Within r²SCAN+U, CaTiW(PO4)3 in Cc is found to have a ∂Eg/∂p of -12.6 meV/GPa, a calculated band gap volume deformation potential of 1.71 eV, a calculated change in the smallest direct energy gap per unit volumetric strain of 1.12 eV, a d(log moment)/d(log volume) of 0.12 and a bulk modulus under hydrostatic loading of 135 GPa.
LaPd8In2 in C2/m was studied in r2SCAN meta-GGA, where its real part of the relative permittivity at 633 nm equals -2.3 and its imaginary part of the dielectric function at 633 nm equals 19.
Within r2SCAN meta-GGA, CdCm6Si2S14 in P3 is found to have an electric field gradient Vzz at Cd of 0.79 ×10²¹ V/m² and an electric field gradient asymmetry η at the cadmium nucleus of 0.00.
Within r²SCAN+rVV10, 121Sb Mössbauer spectroscopy of Sr2Pd2Sb in C2/c is found to have an isomer shift (IS) at the Sb site relative to InSb of 1.56 mm/s, a Mössbauer quadrupole coupling of antimony of -5.19 mm/s, an electric field gradient Vzz at Sb of 11.8 ×10²¹ V/m² and an electric field gradient asymmetry η at the antimony nucleus of 0.35.
Ba2AgAl3Ge4 in P-4m2 was studied in r2SCAN meta-GGA, where its ħω_p equals 4.21 eV, its RMS Fermi velocity equals 8.47 ×10⁵ m/s, its ρ0λ product equals 28.6 ×10⁻¹⁶ Ω m², its ħω_p,min equals 1.28 eV, its maximum Drude plasma frequency equals 5.08 eV and its ρ0λ along the best axis equals 20.6 ×10⁻¹⁶ Ω m².
Within r2SCAN meta-GGA, La2CoCu3Ge4 in P-4m2 is found to have a lanthanum 5d occupation number per atom of 2.3, a La 5d-band center vs. EF (occupied states) of -2.69 eV, a lanthanum 4f occupation number per atom of 0.2, a La 4f-band center vs. EF (occupied states) of -1.89 eV, a cobalt 3d occupation number per atom of 7.7 and a Co 3d-band center vs. EF (occupied states) of -2.46 eV.
Within r²SCAN shifted to the HSE06 gap, Sr3(BO3)P in P63/mmc is found to have a refractive index perpendicular to the c axis at 589 nm of 2.28 and a refractive index at 589 nm for light polarized along c of 2.16.
CsMnBr3 in P63/mmc was studied in r²SCAN+U+rVV10, where its electric field gradient Vzz at Cs equals 2.80 ×10²¹ V/m², its electric field gradient asymmetry η at the cesium nucleus equals 0.00, its abs(CQ) for Cs equals 0.232 MHz, its position of the highest-frequency peak in the cesium NQR spectrum equals 0.050 MHz, its electric field gradient Vzz at Mn equals -0.27 ×10²¹ V/m² and its electric field gradient asymmetry η at the manganese nucleus equals 0.02.